Calculated properties

1. orthorhombic La12 Pd12 Sn11 Ti1 (No. 38): r²SCAN energy of formation -0.93 eV/atom
2. orthorhombic Be1 O9 Si4 (No. 37): r²SCAN energy of formation -2.98 eV/atom
3. monoclinic C4 Hf2 N1 Nb1 Zr2 (No. 12): r²SCAN energy of formation -1.18 eV/atom
4. orthorhombic O4 V1 Zn2 (No. 74): r²SCAN energy of formation -2.04 eV/atom